Simulation summary

Q: What does r²SCAN+rVV10 give for neutral krypton at an interstitial site in Au3Ag12In intermetallic (P4/mmm, tetragonal) (32-atom supercell, referenced to the pure elements) (remark: doubtful: it includes the strain energy of another functional's geometry)?
A: The formation energy is 6.8 eV.

Task: estimate the SevenNet-0 (machine-learned potential) result for RuRh3 intermetallic (P4/mmm, tetragonal).
Answer: lowest optical phonon at the zone centre (negative if imaginary) 75.17 cm⁻¹